At the GGA-PBE level, CuPt-ordered GaInP2 shows a volume per atom of 23.6 Å³/atom.
At the r²SCAN level, a monoclinic AlGaSb2(010) slab (Cm) (8.4 Å thick film) (remark: doubtful: it includes the strain energy of another functional's geometry) shows a γ_surf of 0.44 J/m².
At the GGA-PBEsol level, a neutral native Te interstitial (Te(i)) in rhombohedral Y2TeO6 (R-3) (supercell of 36 atoms) shows a max. displacement of host atoms of 0.341 angstrom.
According to PBE+D3(BJ), rhombohedral BiSb3SeTe5 (R3m) has an a of 4.261 angstrom and a cell parameter along the c axis of 59.33 angstrom.